DFT results

PBEsol run on HfMg2SiAs4 [I-4] finished: K_0 = 60 GPa
PBEsol run on Li3Mg5 [Im-3m] finished: K_0 = 29 GPa
MEAM (force field) run on PdNi5 [P2/m] finished: K_0 = 187 GPa
SevenNet-0 (machine-learned potential) run on TiZrHfGeO8 [P2] finished: K_0 = 171 GPa